{"formula": "amorphous phase of GeSe", "case": "reaction Ge-Se + HCl → Ge-Cl + H-Se of one molecule with one Ge-Se bond, at one 2.41 Å bond picked for a low transition state, with the attacked Ge bonded to 1 Se and 3 Ge, and the leaving Se to 2 Ge at an angle of 113° to the bond", "xc": "rev-vdW-DF2 on r2SCAN+rVV10 geometries", "remark": "the same calculation in r2SCAN+rVV10 missed its lab check on reaction energies; a learned potential made the glass; the attacked bond doesn't fully break", "reaction energy relative to the gas-phase molecule and the pristine glass (negative = exothermic) [eV]": -0.09}
{"formula": "the reaction AlF* + H* → Al* + HF* on Al-terminated D023-ZrAl3(110)", "xc": "rev-vdW-DF2", "remark": "this method puts whole depositions too far uphill", "reaction energy with each species adsorbed separately [eV]": 1.60}
{"formula": "dissociation of adsorbed H2O2 into 2 adsorbed OH on Mo(110) at a Cl precoverage of 8.9 nm⁻²", "case": "1.12 nm² cell", "xc": "optB88-vdW//rev-vdW-DF2", "remark": "not checked against measurements; an adsorbed state may be short-lived; only a state on top of the layer, and a chemisorbed one may have been missed; the layer rearranges into a higher form than its reference, and a lower one may exist", "reaction energy with each species adsorbed separately [eV]": -4.62}
{"formula": "HI_ads → H_ads + I_ads on CoSi2(111), Si-terminated", "xc": "RPBE//rev-vdW-DF2", "remark": "not checked against measurements", "reaction energy with each species adsorbed separately [eV]": -1.26}
{"formula": "the reaction TiF4* + SiI3* → TiF3* + SiFI3* on Si/Ti-terminated Ti5Si3(0001)", "xc": "rev-vdW-DF2", "remark": "this method puts whole depositions too far uphill; the program warned about an electronic state", "reaction energy with each species adsorbed separately [eV]": 1.78}
{"formula": "CH2CO* dissociation to CH2C* + O* at the (100) surface of rhodium", "xc": "optB88-vdW//rev-vdW-DF2", "remark": "not checked against measurements", "reaction energy with each species adsorbed separately [eV]": 0.11}
{"formula": "the reaction CHCHNH2* → CHCHNH* + H* on Al-terminated Ni2Al3(10-11)", "xc": "optB88-vdW//rev-vdW-DF2", "remark": "not checked against measurements", "reaction energy with each species adsorbed separately [eV]": -0.72}
{"formula": "the reaction HI* → H* + I* on Si-terminated IrSi(011) (axes b < a < c) precovered with 8.9 I per nm²", "case": "1.57 nm² cell", "xc": "rev-vdW-DF2", "remark": "not checked against measurements; the layer rearranges into a higher form than its reference, and a lower one may exist", "reaction energy with each species adsorbed separately [eV]": -0.09}
{"formula": "*CH2CH → *C2H2 + *H on NiAl(100) (Al-terminated)", "xc": "r2SCAN+rVV10//rev-vdW-DF2", "remark": "not checked against measurements", "reaction energy with each species adsorbed separately [eV]": -0.20}
{"formula": "decomposition of CH3CCHCCH* to CH2CCHCCH* and H* on the Sc/Si-terminated (010) surface of ScSi indexed with c < a < b", "xc": "optB88-vdW//rev-vdW-DF2", "remark": "not checked against measurements", "reaction energy with each species adsorbed separately [eV]": 0.10}
{"formula": "NH2NH* dissociation to NHNH* + H* at the (111) surface of platinum", "xc": "rev-vdW-DF2", "remark": "not checked against measurements", "reaction energy with each species adsorbed separately [eV]": 0.38}
{"formula": "the reaction HfH(cyclo[CCHCHCHCH])CpCl* → Hf(cyclo[CCHCHCHCH])CpCl* + H* on Hf/N-terminated HfN(100)", "xc": "optB88-vdW//rev-vdW-DF2", "remark": "this method puts whole depositions too far uphill", "reaction energy with each species adsorbed separately [eV]": 0.44}
{"formula": "SiH3CH3* → SiH2CH3* + H* on the Si-terminated NiSi2(111) surface with 5.2 CH3/nm² preadsorbed", "case": "1.15 nm² cell", "xc": "r2SCAN+rVV10//rev-vdW-DF2", "remark": "not checked against measurements", "reaction energy with each species adsorbed separately [eV]": -0.68}
{"formula": "SiCH3* dissociation to CH3* + Si* at the Si-terminated Mo5Si3(110) surface", "xc": "rev-vdW-DF2", "remark": "not checked against measurements", "reaction energy with each species adsorbed separately [eV]": 0.54}
{"formula": "4H-SiC(000-1) with one H on each top C atom", "case": "etch step (*Si)3CH + O(g) → (*Si)3C• + OH(g) (O• taking H), 0.98 nm² cell", "xc": "rev-vdW-DF2//r2SCAN+rVV10", "remark": "not checked against measurements; its electronic state is in doubt; on the hexagonally stacked one of this polytype's two terraces", "energy of the adsorbed products relative to the separated reactants, before desorption [eV]": -0.99, "energy to desorb the gaseous product [eV]": 0.65}
{"formula": "fluorinated monoclinic ZrO2(-111), with 18.0 F per nm²", "case": "ligand transfer F* + SiCl(CH3)3 → Cl* + SiF(CH3)3, which hands Cl to a top Zr atom (originally bonded to 5 F and 3 O), 1.33 nm² cell", "xc": "HSE06-D3(BJ)//r2SCAN+rVV10", "remark": "not checked against measurements; other bonds change too; the product has a lower form; the starting site has a lower form; the surface is metastable, as it has a lower form", "ΔEr from isolated reactants to desorbed products [eV]": 0.74, "energy to desorb the gaseous product [eV]": 1.40}
{"formula": "cyclo[CH(O)CHCH2CH2CHCH]* + O* → cyclo[CH(O)CHCHCH2CHCH]* + OH* on Ir(100)", "xc": "RPBE//rev-vdW-DF2", "remark": "not checked against measurements", "reaction energy with each species adsorbed separately [eV]": -0.49}
{"formula": "reaction Al(N(CH3)2)3* + CuCl* → Al(N(CH3)2)3Cl* + Cu* on Al/Cu-terminated θ-CuAl2(101)", "xc": "RPBE//rev-vdW-DF2", "remark": "this method puts whole depositions too far uphill; the surface itself rearranges", "reaction energy with each species adsorbed separately [eV]": 0.16}
{"formula": "the reaction SiCl3CH3* → CH3* + SiCl3* on Ni/Si-terminated NiSi(010) (axes b < a < c)", "xc": "RPBE//rev-vdW-DF2", "remark": "not checked against measurements", "reaction energy with each species adsorbed separately [eV]": -0.47}
{"formula": "reaction Co(tmeda)Cl2* → Co(tmeda)Cl* + Cl* on Co(0001)", "case": "tmeda: tetramethylethylenediamine", "xc": "rev-vdW-DF2", "remark": "this method puts whole depositions too far uphill; a bond is so stretched that an adsorbate may be little more than its pieces; a pose with a barely broken bond is lower", "reaction energy with each species adsorbed separately [eV]": -0.07}
{"formula": "otherwise H-saturated Ge(110)", "case": "reaction Br* + H* → HBr(g) (recombinative desorption) at two top atoms that face each other across a trough (Ge-Br and Sn-H), 1.36 nm² cell", "xc": "r2SCAN+rVV10", "remark": "not checked against measurements", "reaction energy with products at infinite separation [eV]": 2.21, "energy of reaction to the adsorbed products (desorption not included) [eV]": 1.99, "desorption energy of the volatile product [eV]": 0.23}
{"formula": "the reaction CH3OH* + Br* → CH3O* + HBr* on W(110)", "xc": "optB88-vdW//rev-vdW-DF2", "remark": "not checked against measurements", "reaction energy with each species adsorbed separately [eV]": 0.98}
{"formula": "the reaction CH3CH2CH2CH2* → CH3CH2CH2CH* + H* on Si/Ti-terminated C54-TiSi2(131) (axes a < b < c)", "xc": "rev-vdW-DF2", "remark": "not checked against measurements", "reaction energy with each species adsorbed separately [eV]": -0.05}
{"formula": "splitting of CHC* into CH* + C* on Si-terminated HfSi(210) (b < c < a axis setting)", "xc": "optB88-vdW//rev-vdW-DF2", "remark": "not checked against measurements; the surface itself rearranges", "reaction energy with each species adsorbed separately [eV]": 0.14}
{"formula": "porous OSG (SiCOH) network of composition Si27C18O45H54 with three Si atoms for every two methyl groups", "case": "reaction Si-CH3 + HBr → Si-Br + CH4 of one molecule with one Si-CH3 bond, lowest found in a search over such bonds", "xc": "PBE0-D3(BJ) on r2SCAN+rVV10 geometries", "remark": "the same calculation in r2SCAN+rVV10 missed its lab check on reaction energies; the glass is a bond-switching model", "reaction energy ΔE (from the isolated molecule and bare glass, byproduct released as gas, negative if favorable) [eV]": -1.04}
{"formula": "α-AlF3(01-12) decorated with a single added AlF3 unit", "case": "ligand transfer F* + GeCl4 → Cl* + GeFCl3, which hands Cl to the added Al atom (originally bonded to 5 F), 1.92 nm² cell", "xc": "rev-vdW-DF2//r2SCAN+rVV10", "remark": "not checked against measurements; the product has a lower form", "ΔEr from isolated reactants to desorbed products [eV]": 0.67, "energy to desorb the gaseous product [eV]": 0.38}
{"formula": "GaAs(110) (clean surface)", "case": "etch step (*As)2(*AsBr)GaBr → the surface without it + GaBr(g) (GaBr leaving; once the site has reacted with 1 Br2), 1.35 nm² cell", "xc": "HSE06-D3(BJ)//r2SCAN+rVV10", "remark": "not checked against measurements; it's only for a move to another site", "ΔEr with products still adsorbed [eV]": 1.66}
{"formula": "amorphous phase of Hf2Si2O5N2", "case": "reaction Si-O + H2 → Si-H + H-O of one molecule with one Si-O bond, at one 1.63 Å bond picked as typical, with the attacked Si bonded to 1 O and 3 N, and the leaving O to 2 Si at an angle of 132° to the bond", "xc": "rev-vdW-DF2 on r2SCAN+rVV10 geometries", "remark": "the same calculation in r2SCAN+rVV10 missed its lab check on reaction energies; a learned potential made the glass; the search is unsure in glasses with a metal; the attacked bond doesn't fully break", "reaction energy relative to the gas-phase molecule and the pristine glass (negative = exothermic) [eV]": 1.73}
{"formula": "otherwise saturated Cl/Si(001)-(2×1) surface", "case": "reaction F* + H* → HF(g) (recombinative desorption) at the two atoms of one dimer (Ge-F and Ge-H), 2.36 nm² cell", "xc": "HSE06-D3(BJ)//r2SCAN+rVV10 with a ωB97M-V cluster correction", "remark": "not checked against measurements", "reaction energy ΔE with the products at infinite separation [eV]": 1.77, "energy change to the adsorbed products, before desorption [eV]": 1.39, "energy of desorption of the volatile reaction product [eV]": 0.38}
{"formula": "bare Ni(111)", "case": "reaction SiH4 → SiH3* + H* (dissociative adsorption), 0.83 nm² cell", "xc": "RPBE//r2SCAN+rVV10", "remark": "not checked against measurements", "reaction energy with the separated reactants as the zero of energy, to the product [eV]": -1.23}
{"formula": "amorphous phase of HfSiO4", "case": "reaction Si-O + HCl → Si-Cl + H-O of one molecule with one Si-O bond, at one 1.62 Å bond picked as typical, with the attacked Si bonded to 4 O, and the leaving O to 2 Si at an angle of 138° to the bond", "xc": "rev-vdW-DF2 on r2SCAN+rVV10 geometries", "remark": "the same calculation in r2SCAN+rVV10 missed its lab check on reaction energies; a learned potential made the glass; other bonds change too; the search is unsure in glasses with a metal; the attacked bond doesn't fully break", "reaction energy relative to the gas-phase molecule and the pristine glass (negative = exothermic) [eV]": 1.48}
{"formula": "clean InN(000-1)-2×2 with In adatoms", "case": "reaction HCl(g) → Cl* + H* (dissociative adsorption; Cl goes to the In adatom and H to the N rest atom) at an adatom and the nearest rest atom (bare In and bare N), 1.30 nm² cell", "xc": "r2SCAN+rVV10", "remark": "not checked against measurements", "reaction energy with the separated reactants as the zero of energy, to the product [eV]": -3.80}